{"formula": "the gas-phase dissociative electron attachment e⁻ + WO2H(OiPr) → WO2H⁻ + OiPr", "xc": "CCSD(T)//ωB97X-D3(BJ)", "remark": "not checked against measurements; some of this molecule's thresholds have a large triples correction; a ground state's spin is unsure", "thermochemical threshold Eth(0 K) [eV]": 3.12}